DFT results

Q: What does HSE06 on r2SCAN geometries give for an O atom (bonded to 3 Ga; 3.65 Å from the defect) at interstitial H (charge +1; as a hydroxyl; nearest metals Zn at 2.6 Å, In at 2.6 Å, In at 2.7 Å, Ga at 3.3 Å and Ga at 3.6 Å) in amorphous InGaZnO4 of low density (4.75 g/cm³) (remark: such values missed their lab check; a learned potential made the glass; includes a lasting rearrangement of the glass)?
A: The quadrupole coupling C_Q of ¹⁷O is 5.28 MHz.